At the MPB, on r2SCAN+rVV10 with the gap of HSE06 level, As₂Se₁₁W₄ (P3) shows a least pitch of two waveguides at 1550 nm of 1057 nm.